adsorbate-free Mo (110) facet, O atom (bonded to C, and to 2 Mo of the surface) of intact adsorbed RuCpEt(CO)2, coverage 0.89 per nm² by r2SCAN ΔSCF on r2SCAN+rVV10 geometries (remark: its lab check passed, but had no case like this) => O 1s binding energy (referenced to the Fermi level, calibrated to one measured line) 531.38 eV
reaction Al(N(CH3)2)2(iPr-amd)* → Al(N(CH3)2)2* + iPr-amd* on Al-terminated θ-CuAl2(001), iPr-amd: N,N'-diisopropylacetamidinate by harmonic transition-state theory on r2SCAN+rVV10//rev-vdW-DF2 (remark: the same calculation in rev-vdW-DF2 missed its lab check on barriers; the surface itself rearranges; a much lower path may exist; DFT didn't follow the whole path) => log₁₀ of the forward rate constant kf (s⁻¹) at 200 °C -11.5, log₁₀ of the forward rate constant kf (s⁻¹) at 300 °C -7.2, log₁₀ of the forward rate constant kf (s⁻¹) at 400 °C -4.1, log10 of the reverse rate coefficient in s⁻¹ per surface site at 300 °C, for unit coverages of the reacting species -8.4, log₁₀ of the surface reaction probability per collision from the gas phase at 300 °C -9.1
non-crystalline InGaZnO4, Ga atom (bonded to 5 O; 3.78 Å from the defect) at an O vacancy holding two H (charge 0; as two H on metals; the missing O was bonded to 2 Ga and 1 Zn; nearest metals Ga at 1.9 Å, Zn at 2.1 Å, Ga at 2.5 Å, Ga at 3.1 Å and Zn at 3.4 Å) by DFT-r2SCAN (remark: such values missed their lab check; a learned potential made the glass) => NQCC C_Q for Ga-71 8.5 MHz, quadrupolar asymmetry 0.08
dissociative electron capture by ZrF2(NH2) in the gas phase giving ZrF2 + NH2⁻ by PBE0-D3(BJ)//ωB97X-D3(BJ) (remark: not checked against measurements; a ground state's spin is unsure) => Eth (thermochemical, 0 K) 3.97 eV
the reaction Ni(CH3N(CH3)CH2C(CH3)O)(dmap)* → Ni(dmap)* + CH3N(CH3)CH2C(CH3)O* on Ni(111), dmap: 1-dimethylamino-2-propoxide by optB88-vdW//rev-vdW-DF2 (remark: the same calculation in rev-vdW-DF2 missed its lab check; no saddle was found on the path) => proposed-path barrier height above the adsorbed initial state 0.36 eV
an O vacancy near the interface of amorphous ZrO2 on amorphous SiO2, 3.1 Å into the amorphous SiO2 from interface 1, at a site bonded to 2 Si by DFT-HSE06 (remark: one site in one model; this method missed its lab check; includes rebonding) => configuration coordinate displacement ΔQ for the +2/0 transition 18.3 amu^½ Å
GaN (gallium nitride) (space group P6_3mc, no. 186), wurtzite structure, in uniaxial strain normal to (11-20), lateral lattice held by HSE06 on r2SCAN geometries (remark: not checked against measurements) => ideal uniaxial strength at zero transverse strain (estimated at the strain where the r2SCAN stress peaks) 42.1 GPa
P_Se defect in a free-standing 1T-ZrSe2 monolayer by DFT-HSE06 (remark: a carrier spreads over the cell; such sites, shapes and spins missed their lab check) => net magnetic moment from spin at q = 0 1 μ_B, nearest-neighbour P–Zr distance in charge state 0 2.52 Å, Bader charge of P for the defect in charge state 0 -1.23 e
atomic N adsorbed on N/Ti-terminated TiN(100) by RPBE//rev-vdW-DF2 (remark: the same calculation in rev-vdW-DF2 missed its lab check) => reaction energy of formation from gaseous NH3 and gaseous H2 2.20 eV
amorphous Si3N4 with 4.3 NH2 and 4.3 NH per nm², reaction C2H5S2* + H* → ethanedithiol at a full inhibitor layer of 1,2-ethanedithiol (bound by ethanedithiol + NH2* → C2H5S2* + NH3; 3.4 per nm²), 1.16 nm² cell by ωB97M-V//r2SCAN+rVV10 (remark: r2SCAN+rVV10 missed its lab check on layers' densities and losses; its edge-sharing tetrahedra may be unusually reactive; one patch of a glass that a learned potential made; the reference surface relaxed to a lower form; the slab has a lower form) => reaction energy after desorption of the gaseous product 3.56 eV
F-substituted O site in an a-Al2O3 layer stack contacted by TaN(001) electrodes, 2.0 Å from the electrode's outer plane at interface 1, at a site bonded to 2 Al + 1 Ta, 8.0×10¹³ per cm² by DFT-PBEsol (remark: one site in one model; not checked against measurements) => defect formation energy for electrons exchanged with the electrode Fermi level, with respect to F2 and O2 molecules 0.95 eV
Y-doped, O-deficient tetragonal ZrO2 (P42/nmc) with Y on 6.25% of cation sites and compensating vacancies on 1.56% of O sites, clamped to the polar phase's (001) plane at -2% biaxial strain, in its own lowest orientation, one quasi-random Zr30Y2O63 cell by r2SCAN+rVV10 => mean Bader net atomic charge on yttrium 2.26 e, mean Bader net atomic charge on zirconium 2.69 e, mean Bader net atomic charge on oxygen -1.35 e
interstitial hydrogen in amorphous gallium zinc oxide (Ga:Zn = 2:1), 168-atom sample no. 6, Fermi level at the conduction band minimum, against ½H2 by DFT-r2SCAN (remark: a learned potential made the glass; not checked against measurements; includes a lasting rearrangement of the glass) => most-stable-site formation energy (charge -1, OH plus two adjacent trapped electrons) 0.23 eV
B4 zinc oxide, As replacing O (As_O) by r2SCAN with HSE06 band edges (remark: a further charge may be stable; this method missed its lab check) => maximum stable charge state 3 e, q_min (lowest stable charge state) -1 e
gas-phase ion-pair formation e⁻ + Ru(CO)3(NMe3) → Ru(CO)3⁻ + NMe3⁺ + e⁻ by ωB97M-V//ωB97X-D3(BJ) (remark: not checked against measurements) => Eth (thermochemical, 0 K) 7.66 eV
CH4(ads) on I-precovered Ir(111) with an I areal density of 5.8 × 10^14 cm⁻², 1.03 nm² cell by r2SCAN+rVV10//rev-vdW-DF2 (remark: the same calculation in rev-vdW-DF2 missed its lab check on clean surfaces) => binding energy to the surface (negative if bound) -0.28 eV, adsorption energy relative to that on the clean surface (positive = destabilized) -0.10 eV
silicon-I, H–Sb complex (H_i–Sb_Si), net spin 0 μB at charge +2 and 1 μB at charge +1 by DFT-r2SCAN (remark: one charge is never the lowest (negative U); the pair isn't bound at some charges; such values missed their lab check) => E(q = +2, Req of q = +1) − E(q = +2, Req of q = +2) 0.05 eV, Huang-Rhys parameter for charge state +2, from the relaxed geometry of charge state +1 1.7, ħΩ (charge +2, +2/+1 configuration coordinate) 27 meV, E(q = +1, Req of q = +2) − E(q = +1, Req of q = +1) 0.05 eV, Huang-Rhys parameter for charge state +1, from the relaxed geometry of charge state +2 1.7, ħΩ (charge +1, +2/+1 configuration coordinate) 29 meV
the reaction BH* → B* + H* on Rh(111) precovered with 13.9 F per nm², 1.01 nm² cell by RPBE//rev-vdW-DF2 (remark: only an estimate, as no saddle converged) => ΔΔE_TS (covered − clean, each vs. gas phase) 3.21 eV
gas-phase reaction Mo(iPr-amd)3 → Mo(iPr-amd)2 + iPr-amd, iPr-amd: N,N'-diisopropylacetamidinato by a collision-limit estimate on r2SCAN-D4//PBE0-D3(BJ) (remark: not checked against measurements) => log10 of the upper limit to the high-pressure-limit rate constant (s⁻¹) at 200 °C -17.5, log10 of the upper limit to the high-pressure-limit rate constant (s⁻¹) at 300 °C -10.5, log10 of the upper limit to the high-pressure-limit rate constant (s⁻¹) at 400 °C -5.6
3R-molybdenum disulfide, Ru replacing Mo (Ru_Mo) by DFT-HSE06 (remark: a lower state may be missing) => q_min (lowest stable charge state) -1 e
2H-WSe2 (space group P63/mmc), Al on W's site by r2SCAN+rVV10 with HSE06 band edges (remark: this method missed its lab check) => maximum stable charge state 0.00 e
interstitial H near the interface of Al2SiO5 on GaN(0001), 5.1 Å into the GaN from interface 2, the N face, (000-1), of GaN against Al2SiO5, bonded to 1 Ga + 1 N at charge +1, bonded to 3 Ga at charge -1 by DFT-r2SCAN (remark: one site in one model; a metastable level in HSE06; the same calculation in HSE06 missed its lab check) => (0/-1) charge transition level above the VBM of GaN 1.37 eV
HfBeSi (space group P6_3/mmc, no. 194), r2SCAN structure by DFT-PBEsol => average carrier speed at the Fermi level 6.07 ×10⁵ m/s
monoclinic HfO2 (space group P21/c), Ag on Hf's site, net spin 1 μB at charge -2 and 0 μB at charge -3 by HISS (remark: such values missed their lab check) => E(q = -2, Req of q = -3) − E(q = -2, Req of q = -2) 1.23 eV, Huang-Rhys parameter for charge state -2, from the relaxed geometry of charge state -3 47, ħΩ (charge -2, -2/-3 configuration coordinate) 22 meV, E(q = -3, Req of q = -2) − E(q = -3, Req of q = -3) 1.39 eV, Huang-Rhys parameter for charge state -3, from the relaxed geometry of charge state -2 55, ħΩ (charge -3, -2/-3 configuration coordinate) 21 meV
amorphous SiO2 surface bearing 4.1 OH groups per nm², reaction O-H* + HfCp(OMe)3 → O-Hf(C5H5)(OMe)2* + MeOH (HfCp(OMe)3 = (cyclopentadienyl)trimethoxohafnium) at a full inhibitor layer of acetic acid (bound by AcOH + OH* → C2H3O2* + H2O; 3.4 per nm²), less one molecule per cell,, 1.45 nm² cell, gas at 10 Pa by transition-state theory on rev-vdW-DF2//r2SCAN+rVV10 (remark: not checked against measurements; one patch of a glass that a learned potential made; the slab has a lower form; with estimated vibrations) => log10 of the site-normalised net rate (s⁻¹) at 150 °C, parallel reactions not considered 0.6, log10 of the site-normalised net rate (s⁻¹) at 250 °C, parallel reactions not considered -0.5, log10 of the site-normalised net rate (s⁻¹) at 350 °C, parallel reactions not considered -1.2
the gas-phase reaction Cd(OH)2 → Cd(OH) + OH by PBE0-D3(BJ) (remark: not checked against measurements) => bond dissociation enthalpy at 298 K 327.2 kJ/mol, ΔS(298 K, 1 bar) for the reaction 143 J/(mol K)
gaseous Ge(SH)2, name: bis(sulfanyl)germanium by B2GP-PLYP-D3(BJ)//ωB97X-D3(BJ) (remark: not checked against measurements) => ionisation energy (vertical) 9.23 eV, adiabatic ionization energy 8.91 eV, vertical EA 0.53 eV, EA_ad 0.87 eV, vertical electron detachment energy of the anion 1.38 eV
Ta(NtBu)(NEtMe)3 adsorbed on bare Cu(111), coverage 0.67 per nm², intact by r2SCAN+rVV10 => Bader charge on the adsorbate (net, positive for electron loss) 0.03 e, adsorbate-induced work function change -1.30 eV
ionizing collision of an electron with a free InCl2(OH) molecule producing InCl(OH) + Cl⁺ + 2e by ωB97M-V//ωB97X-D3(BJ) (remark: not checked against measurements) => Eth (thermochemical, 0 K) 16.72 eV
gaseous Sn(tBu), name: (tert-butyl)tin by CCSD(T)//ωB97X-D3(BJ) (remark: not checked against measurements) => ionisation energy (vertical) 6.60 eV, adiabatic ionization energy 6.55 eV, vertical EA 0.99 eV, EA_ad 1.12 eV, vertical electron detachment energy of the anion 1.12 eV
Ir4Si5 (space group P2_1/m, no. 11) by r2SCAN+rVV10//rev-vdW-DF2 (remark: not checked against measurements) => Gf at 200 °C (harmonic phonon calculation) -0.704 eV per atom, Gf at 300 °C (harmonic phonon calculation) -0.704 eV per atom, Gf at 400 °C (harmonic phonon calculation) -0.704 eV per atom
amorphous WO3, OH coverage 4.1 nm⁻² (native WOx model), reaction MoO2(acac)2 → MoO2(acac)* + acac* (MoO2(acac)2 = bis(acetylacetonato)dioxomolybdenum), 1.46 nm² cell, gas at 10 Pa by transition-state theory on rev-vdW-DF2//r2SCAN+rVV10 (remark: this method missed its lab check on sticking probabilities; from a constrained structure, not a true saddle; one patch of a glass that a learned potential made; with estimated vibrations) => log10 of the site-normalised net rate (s⁻¹) at 150 °C, parallel reactions not considered -10.5, log10 of the site-normalised net rate (s⁻¹) at 250 °C, parallel reactions not considered -9.4, log10 of the site-normalised net rate (s⁻¹) at 350 °C, parallel reactions not considered -8.6, log10 of the site-normalised net rate (s⁻¹) at 450 °C, parallel reactions not considered -8.0